Computed values

Compound & Space group & Case & Method & Remark & Result \\
\hline
AsSbSTe2 & - & sheet & PBEsol & doubtful: the k-points may have missed a band edge, or a crossing of bands & calculated minimum direct band gap 0.990 eV \\
CdGeN$_2$ & P3m1 & ε$_{biax}$ = +1% in the (10-10) plane & PBEsol & - & lattice parameter c 5.833 Å; mass density 6.511 g/cm^3; average nearest-neighbor distance 1.925 Å; shortest Cd–X distance (X in the first shell) 2.169 Å; distance from Cd to its farthest first-shell neighbor 2.286 Å; strain along the (10-10) plane normal -0.974 % \\